First-principles data

AlWO$_{4}$(010) slab (space group P2$_{1}$/c, #14), 6.8 Å film by HISS => workfunction 4.8 eV
InFe$_{2}$Zr$_{2}$ (space group P4/mbm, #127) by HSE (remark: doubtful: the cells may be in different spin or electronic states, so their differences needn't come from the stated change) => density of states N(E) averaged over approximately E$_{F}$ ± 0.4 eV 0.553 states/eV per atom, DOS spin polarization near E$_{F}$ -5.36 %, maximum spin magnetic moment on a single atom 2.752 Bohr magnetons
Mn$_{2}$WSi (space group Fm$\bar{3}$m, #225) by PBEsol+DMFT => largest long-lived d-shell local moment in the paramagnetic state 0.111 Bohr magnetons, largest equal-time local magnetic moment of any d shell 1.763 Bohr magnetons, quasi-particle mass in units of the bare band mass 1.229
NiPd$_{2}$ (space group I4/mmm, #139) by MACE-MPA-0 (machine-learned potential) => shear modulus (VRH average) 65.15 GPa, Young's modulus (Voigt–Reuss–Hill average) 173.1 GPa, elastic stiffness c11 259.3 GPa, elastic stiffness c12 89.93 GPa, elastic stiffness c13 149.5 GPa, elastic stiffness c33 222.2 GPa
Au$_{3}$InSbBi(100) slab (space group P2$_{1}$/m, #11), 14.8 Å film by GGA-PBEsol => calculated energy gap 0.0 eV
Zr5Sb3As (space group P63/mcm), Pb substituting for Sb, 1 in 12 by PET-OMat-S (machine-learned potential) => substitution energy 0.8 eV
Al$_{3}$Co$_{2}$Fe(101) slab (space group P4/mmm, #123), 8.0 Å film by GGA-PBEsol => surface energy per unit area 2.8 J/m2
GaNa$_{5}$Ge$_{2}$(001) slab (space group P2$_{1}$/m, #11), 8.1 Å film by r2SCAN+SOC => EA 2.1 eV
K2HOCl (space group P21/m), (100) surface, 12.1 Å film by HSE => EA 0.7 eV
AcLi$_{2}$BS$_{4}$(100) slab (space group I$\bar{4}$2m, #121), 12.6 Å film by MS0 => EA 3.7 eV
Fe9Al15O32 (space group C2/m), N substituting for O (site 11 of 12), 1 in 32 by LDA (remark: not the ground state) => density of states N(E) averaged over approximately E$_{F}$ ± 0.4 eV 0.479 states/eV per atom, DOS spin polarization near E$_{F}$ -95.79 %, total spin moment m$_{s}$ of the cell 37.98 Bohr magnetons, maximum spin magnetic moment on a single atom 3.756 Bohr magnetons
TiClI2 (space group Cmcm) by rVV10 (remark: doubtful: the moment doesn't fit the electron count, so bands are partly filled on this k-mesh) => density of states N(E) averaged over approximately E$_{F}$ ± 0.4 eV 1.007 states/eV per atom, DOS spin polarization near E$_{F}$ 22.39 %, maximum spin magnetic moment on a single atom 0.147 Bohr magnetons
Ir$_{2}$Mo(100) slab (space group Pnma, #62), 7.1 Å film by HSEsol (remark: doubtful: it includes the strain energy of another functional's geometry) => surface energy per unit area 3.6 J/m2
Ni3Zn3Ga (space group R-3m) by MACE-MPA-0 (machine-learned potential) => shear modulus (VRH average) 44.68 GPa, Young's modulus (Voigt–Reuss–Hill average) 119.2 GPa, elastic stiffness c11 214.5 GPa, elastic stiffness c12 90.62 GPa, elastic stiffness c13 61.91 GPa, elastic stiffness c33 220.6 GPa
Ba$_{2}$CdAsBi(110) slab (space group Cmc2$_{1}$, #36), 9.1 Å film by HSE => calculated direct band gap 0.963 eV
GaNi$_{2}$Hf$_{2}$, (101) thin film, about 12 Å thick (on the ordered crystal's own axes) by HSEsol => density of states N(E) averaged over approximately E$_{F}$ ± 0.2 eV 0.487 states/eV per atom